Simulation summary

Formula & Symmetry & Case & Method & Remark & Result \\
\hline
Sc2BiS & R-3m & (11-20) surface, 7.6 Å film & hybrid DFT (HSE06) & - & D(E) averaged from about 0.2 eV below to about 0.2 eV above E$_F$ 0.415 states/eV per atom \\
tetragonal GaFe$_4$Ti$_3$ & P4/mmm & neutral iron monovacancy (V$_{Fe}$) (14-fold site), 32-atom cell & DFT (PBEsol) & doubtful: a label or description may not fit the structure that was computed & D(E) averaged from about 0.4 eV below to about 0.4 eV above E$_F$ 0.826 states/eV per atom \\
Al$_5$RhRu$_4$ & - & (110)-cut slab, about 9 Å thick ({310} on the underlying cubic axes), with Ga for the outermost Al & rev-vdW-DF2 & - & D(E) averaged from about 0.2 eV below to about 0.2 eV above E$_F$ 0.867 states/eV per atom \\
MgSc5N6 & C2/m & - & DFT (PBEsol) & - & formation enthalpy -1.77 eV/atom \\
cubic Co$_4$ZnMgS$_8$ & F$\bar{4}$3m & neutral copper interstitial defect (Cu$_{i}$), 28-atom cell, from the pure elements & DFT (r2SCAN) & - & defect formation energy 1.72 eV \\
monoclinic HfTl$_2$Se$_3$ (010) & P2$_1$/m & 7.9 Å film & BLYP & - & valence band maximum below the vacuum level 5.13 eV \\
monoclinic Sn$_3$GeSi$_{10}$ & Cm & neutral hydrogen interstitial defect (H$_{i}$), 42-atom cell & DFT (r2SCAN) & - & largest displacement of a host atom 0.519 Å \\
Y3Al2 & P4/mbm & neutral Al vacancy, 30-atom cell & DFT (r2SCAN) & - & largest displacement of a host atom 0.146 Å \\
orthorhombic GaCr$_2$V$_2$Se$_8$ (110) & Imm2 & 15.1 Å film & hybrid DFT (HSE06) & doubtful: this k-mesh is coarse for a metal & valence band maximum below the vacuum level 6.08 eV \\
tetragonal Rh$_8$W & I4/mmm & - & MACE-MPA-0 (machine-learned potential) & - & G$_{Hill}$ 149.0 GPa; Hill-averaged Young's modulus 379.9 GPa; elastic modulus C$_{11}$ 495.6 GPa; elastic modulus C$_{12}$ 129.9 GPa; elastic modulus C$_{13}$ 214.4 GPa; elastic modulus C$_{33}$ 429.0 GPa \\
hexagonal AuYO$_2$ (10$\bar{1}$0) & P6$_3$/mmc & 9.2 Å film & DFT (PBEsol) & - & specific surface energy 0.75 J/m² \\
YNi4In & F-43m & - & optB86b-vdW & - & D(E) averaged from about 0.4 eV below to about 0.4 eV above E$_F$ 0.780 states/eV per atom \\
monoclinic Sn$_2$Hf$_2$Ge$_4$SO$_{15}$ & Cm & far pair & hybrid DFT (HSE06) & - & calculated widest band gap in the vicinity of the Fermi level 2.256 eV; calculated energy gap between occupied and unoccupied states 2.256 eV \\
NbSe4 & P4/mcc & (100) surface, 5.9 Å film & mBEEF & doubtful: it includes the strain energy of another functional's geometry & specific surface energy -0.07 J/m² \\
rhombohedral Co$_2$Ir$_2$Ru (0001) & R$\bar{3}$m & 10.5 Å film & BEEF-vdW & doubtful & work function 5.63 eV \\
tetragonal CuMg$_4$O$_5$ & I4/mmm & silver-for-copper substitution (Ag$_{Cu}$), 1 in 5 & DFT (r2SCAN) & - & lattice parameter a 2.999 Å; length of lattice vector c 21.03 Å; average nearest-neighbor distance at the 6-coordinate dopant site 2.294 Å; lattice volume change on a per-atom basis 1.728 % \\